Compound & Case & Theory & Remark & Mean length of the bonds involved in the stretch [Å] \\
\hline
a-SiO2 (4.1 OH/nm²) & band of the O-H stretch of hydrogen-bonded OH bonded to Si (one mode per cell) at the reacting site before the step O-H* + O-HfBr3* → (O)2HfBr2* + HBr (earlier: HfBr4 binds at O-H and loses Br as HBr), 1.5 nm² supercell & PBEsol & one small patch, and a learned potential made the glass & 0.993 \\